First-principles data

1. Cl-terminated Ge(110), neutral Te atom on Ge's site, slab model with a 1.36 nm² lateral cell: rev-vdW-DF2//r2SCAN+rVV10 (remark: r2SCAN+rVV10 missed its lab check; includes the strain of a crowded layer; the dopant has lost some of that site's bonds) segregation energy from the sixth atomic layer to the second atomic layer, negative if favourable -1.53 eV
2. H-terminated InN(0001) apart from the reaction site, reaction SiH4(g) + NH2* → NH(SiH3)* + H2(g) (exchange with a surface group; the molecule's Si atom gives one of its own H atoms to the leaving group, and takes the surface's) at a surface In atom, H-covered to 0.75 monolayer, next to an H-covered In, 1.30 nm² periodic surface cell: r2SCAN+rVV10 (remark: the surface rearranged as it relaxed) ΔZPE of reaction (separated reactants → separated products) -0.19 eV
3. the gas-phase dissociative electron attachment e⁻ + MnCp(CO)(OH2) → Mn(CO)(OH2) + Cp⁻: ωB97M-V//ωB97X-D3(BJ) (remark: not checked against measurements; a ground state's spin is unsure; spin-contaminated) thermodynamic threshold (T = 0 K) 1.57 eV
4. bimolecular gas-phase insertion step SiF₂ + MoF₅ → Mo(SiF₃)F₄: ωB97X-D3(BJ) Hirshfeld charge on Mo in the product 0.88 e, Hirshfeld charge on Si in the product 0.48 e